Formula, Symmetry, System, Functional, Remark, Substitution energy E_sub [eV]
Pd3Se, Cmcm, "N_Se, substitution level 1/8", r2SCAN-L, doubtful: it includes the strain energy of another functional's geometry, 2.52
K2ZnSi2O6, C2221, "S substituting for O (site 4 of 4), 1 in 24", r2SCAN+rVV10, doubtful: it includes the strain energy of another functional's geometry, 2.73
SnGe3, P-1, "In_Sn (next to 2 Ge and 2 Sn), substitution level 1/8", r2SCAN meta-GGA, -, 0.03
MgBeCd2Te4, P1, "As substituting for Te (site 1 of 4), 1 in 16", r2SCAN meta-GGA, -, 1.68
Al5BN3As3, P3m1, "Te_As (site 3 of 3), substitution level 1/12", HSE06 hybrid DFT, -, 1.53
Al6P5Sb, C2, "S_Sb, substitution level 1/4", PET-OMAD-S (machine-learned potential), -, -1.86
nickel(II) oxide, R-3m, "Mn_Ni, substitution level 1/14", r2SCAN meta-GGA, -, -1.48
KNa2Cu3P2, R-3m, "Sr_Na, substitution level 1/8", r2SCAN+D4, doubtful: it includes the strain energy of another functional's geometry, -0.41
MgCd2Hg4Te7, P1, "Al_Cd (site 2 of 2), substitution level 1/4", DFT-LDA, doubtful: it includes the strain energy of another functional's geometry, 0.41
Mn2FeCo2Ni7, P4mm, "Re_Mn (next to 12 Ni), substitution level 1/8", MACE-MPA-0 (machine-learned potential), -, 0.65
Ti2ZnSn, I4/mmm, "Ta_Ti, substitution level 1/18", TM, doubtful: it includes the strain energy of another functional's geometry, 0.68
MoPt6Pd, P4/mmm, "Au substituting for Pt (next to 4 Pd and 8 Pt), 1 in 24", vdW-DF3-opt1, -, 0.33
gurimite (barium orthovanadate), -, "Ru_V, substitution level 1/8", r2SCAN meta-GGA, -, 7.63
Pd2Ge, P31m, "As_Ge (site 2 of 2), substitution level 1/9", r2SCAN meta-GGA, -, 0.26
Fe5Ge3, P6_3/mcm, "Al_Ge, substitution level 1/12", optB86b-vdW, doubtful: it includes the strain energy of another functional's geometry, -0.39
RhAsS, Pca2_1, "Ru_Rh, substitution level 1/8", HSE06 hybrid DFT, doubtful: it includes the strain energy of another functional's geometry, 1.52
CrIr2Rh, Ama2, "Fe_Rh, substitution level 1/8", DFT (PBEsol), doubtful, 0.01
copper zinc silicon selenide, Pmn2_1, "Fe_Zn, substitution level 1/4", DFT-LDA, doubtful: it includes the strain energy of another functional's geometry, 1.77
Pb2Sn8Se5Te5, P1, "Sb_Te (site 2 of 5), substitution level 1/10", BEEF-vdW, -, 0.87
A15 Nb3Al, Pm-3n, "Rh substituting for Al, 1 in 8", HSE06 hybrid DFT, -, -0.88
KICl2, P63/mmc, "Ba substituting for K, 1 in 8", HSE06 hybrid DFT, doubtful: it includes the strain energy of another functional's geometry, -0.95
Pb5SnS5Se, P3m1, "Cl_Se, substitution level 1/4", HSE06 hybrid DFT, doubtful: it includes the strain energy of another functional's geometry, 0.04
SrPdGe3, I4mm, "Cd_Pd, substitution level 1/5", PET-OMAD-S (machine-learned potential), -, 1.72
CdHg2ZnTe4, P-42m, "Ag_Zn, substitution level 1/4", r2SCAN meta-GGA, -, 1.19